DFT results

CF$_2$ precursor or reactant on an unpassivated monoclinic HfO$_2$(-111) surface (adsorbed without dissociation, 0.76/nm²) was studied in r2SCAN+rVV10 (remark: at best metastable, as a reacted form is lower in r2SCAN+rVV10), where its net Bader charge on the adsorbate equals -0.02 e and its vacuum level shift on adsorption equals 0.65 eV. Within rev-vdW-DF2, RuO on Ru(0001) with 3.9 preadsorbed C atoms per nm² (simulation cell of 1.02 nm² in the surface plane) (remark: the search may have missed a lower arrangement of the layer) is found to have a net Bader charge on the adsorbate of 0.21 e, a work function change on adsorption of 0.36 eV and a highest harmonic wavenumber of the adsorbate of 929 cm-1. Within rev-vdW-DF2, Ir(cyclo[C(CHCH3)CHCHCHCH])(cod) adsorbed on Ir(211) (cod: 1,5-cyclooctadiene) is found to have a net Bader charge on the adsorbate of -0.24 e, a work function change on adsorption (one adsorbate per 1.82 nm²) of -1.06 eV and a highest harmonic wavenumber of the adsorbate of 3123 cm-1. InMe3 adsorbed on GaN(0001), with NH2 on three in four of the top Ga atoms and NH3 on the rest (adsorbed without dissociation, 0.95/nm²) was studied in r2SCAN+rVV10 (remark: the slab has an unscreened polarization field), where its net Bader charge on the adsorbate equals -0.08 e and its vacuum level shift on adsorption equals 0.69 eV. Within r2SCAN+rVV10, tricarbonyl(2,3-dimethylbutadiene)ruthenium adsorbed on bare monoclinic WO3(001) (adsorbed without dissociation, 0.92/nm²) is found to have a net Bader charge on the adsorbate of 0.05 e and a vacuum level shift on adsorption of -0.97 eV. Within rev-vdW-DF2, RhCl on Rh(111) with 6.0 preadsorbed N atoms per nm² (simulation cell of 1.01 nm² in the surface plane) (remark: the layer has a lower arrangement that the search missed) is found to have a net Bader charge on the adsorbate of 0.24 e, a work function change on adsorption of -0.34 eV and a highest harmonic wavenumber of the adsorbate of 215 cm-1. Within rev-vdW-DF2, adsorbed OCHNCH(O)CO on Cu(111) (remark: some starts fell apart, so it may be short-lived) is found to have a net Bader charge on the adsorbate of -1.21 e, a work function change on adsorption (one adsorbate per 0.9 nm²) of -0.08 eV and a highest harmonic wavenumber of the adsorbate of 2935 cm-1. C$_2$H$_4$ on 4H-SiC(0001) terminated by one H atom per surface Si atom (adsorbed without dissociation, 1.02/nm²) was studied in r2SCAN+rVV10, where its net Bader charge on the adsorbate equals 0.00 e and its vacuum level shift on adsorption equals -0.01 eV. Br* on clean Ge(100) (asymmetric-dimer p(2×2) phase) (0.78/nm² coverage) was studied in r2SCAN+rVV10, where its net Bader charge on the adsorbate equals -0.49 e, its vacuum level shift on adsorption equals 0.26 eV and its magnitude of the adsorbate's Hirshfeld spin moment equals 0.00 μB. Within r2SCAN+rVV10, thiophene adsorbed on Co(0001), with a full layer of H in fcc hollows (coverage 1.19 per nm², intact) (remark: at best metastable, as a reacted form is lower in r2SCAN+rVV10) is found to have a net Bader charge on the adsorbate of 0.03 e, a work function change on adsorption of -0.20 eV and a magnitude of the adsorbate's Hirshfeld spin moment of 0.00 μB. SiMe3(OEt) adsorbed on amorphous SiO2 with 4.1 OH per nm² (adsorbed without dissociation, 0.69/nm²) was studied in r2SCAN+rVV10 (remark: one small patch, and a learned potential made the glass; the surface is metastable, as it has a lower form), where its net Bader charge on the adsorbate equals 0.05 e and its vacuum level shift on adsorption equals -0.25 eV. TiCl$_4$ precursor or reactant on an unpassivated α-MoO$_3$(010) surface (adsorbed without dissociation, 0.77/nm²) was studied in r2SCAN+rVV10, where its net Bader charge on the adsorbate equals 0.04 e and its vacuum level shift on adsorption equals -0.02 eV. Within rev-vdW-DF2, OH on Mo(110) with 6.2 preadsorbed O atoms per nm² (simulation cell of 1.12 nm² in the surface plane) is found to have a net Bader charge on the adsorbate of -0.59 e, a work function change on adsorption of -0.40 eV and a highest harmonic wavenumber of the adsorbate of 3611 cm-1. Cl$_2$ on rutile TiO$_2$(110) with a chlorinated surface of 2.6 terminal and 2.6 bridging Cl per nm² (adsorbed without dissociation, 0.87/nm²) was studied in r2SCAN+rVV10, where its net Bader charge on the adsorbate equals -0.07 e and its vacuum level shift on adsorption equals -0.12 eV. Si(100)-(2×1) with one OH and one H on each dimer (OH all on the same side of the row) and adsorbed HfF$_4$ (adsorbed without dissociation, 0.85/nm²) was studied in r2SCAN+rVV10, where its net Bader charge on the adsorbate equals -0.12 e and its vacuum level shift on adsorption equals 0.88 eV. Within r2SCAN+rVV10, aniline adsorbed on bare TiN(111), ending in Ti (adsorbed without dissociation, 1.08/nm²) (remark: the slab's magnetism is unchecked; the slab's magnetism is probably much exaggerated) is found to have a net Bader charge on the adsorbate of -2.39 e, a work function change on adsorption of -1.08 eV and a magnitude of the adsorbate's Hirshfeld spin moment of 0.19 μB. AsH3 adsorbed on β-Si3N4(0001) with 6.0 OH and 6.0 NH per nm² (coverage 0.67 per nm², intact) was studied in r2SCAN+rVV10 (remark: the surface is metastable, as it has a lower form), where its net Bader charge on the adsorbate equals 0.04 e and its vacuum level shift on adsorption equals -0.10 eV. SiF2 adsorbed on hydroxylated monoclinic ZrO2(-111), with 4.5 bridging OH per nm² (coverage 0.75 per nm², intact) was studied in r2SCAN+rVV10 (remark: a bond of the surface opens), where its net Bader charge on the adsorbate equals 0.31 e and its vacuum level shift on adsorption equals 0.49 eV. SiH$_3$(NiPr$_2$)(ads) on a-InGaZnO$_4$, OH site density 6.9 /nm² (adsorbed without dissociation, 0.86/nm²) was studied in r2SCAN+rVV10 (remark: one small patch, and a learned potential made the glass; the surface is metastable, as it has a lower form), where its net Bader charge on the adsorbate equals 0.06 e and its vacuum level shift on adsorption equals -0.38 eV. Within rev-vdW-DF2, Ta(HN(CH3)2)(N(CH3)2)2(NH) adsorbed on N-terminated ε-TaN(10-11) is found to have a net Bader charge on the adsorbate of -0.11 e, a work function change on adsorption (one adsorbate per 1.96 nm²) of -0.98 eV and a highest harmonic wavenumber of the adsorbate of 3338 cm-1. Within r2SCAN+rVV10, CF precursor or reactant on a fluorinated α-Al$_2$O$_3$(0001) surface with 15.3 bridging fluorine atoms per nm² (adsorbed without dissociation, 0.73/nm²) (remark: at best metastable, as a reacted form is lower in r2SCAN+rVV10) is found to have a net Bader charge on the adsorbate of 0.01 e, a vacuum level shift on adsorption of 0.04 eV and a magnitude of the adsorbate's Hirshfeld spin moment of 0.98 μB. Within r2SCAN+rVV10, Ru(EtCp)2 adsorbed on bare Ti(0001) (adsorbed without dissociation, 0.84/nm²) (remark: partly dissociated, with a bond stretched by over 18%; may include a change of the slab's magnetic state; the slab's magnetism is unchecked; the slab's magnetism is probably much exaggerated; at best metastable, as a reacted form is lower in r2SCAN+rVV10; some Bader basins are ill defined) is found to have a net Bader charge on the adsorbate of -3.16 e. Within rev-vdW-DF2, MoO(OH)Br$_2$ on Si-terminated h-MoSi$_2$(10-11) is found to have a net Bader charge on the adsorbate of -1.79 e, a work function change on adsorption (one adsorbate per 1.07 nm²) of 0.25 eV and a highest harmonic wavenumber of the adsorbate of 3469 cm-1. Within rev-vdW-DF2, HCO adsorbed on Al/Sc-terminated Al3Sc(111) is found to have a net Bader charge on the adsorbate of -1.75 e, a work function change on adsorption (one adsorbate per 1.16 nm²) of -0.02 eV and a highest harmonic wavenumber of the adsorbate of 2985 cm-1.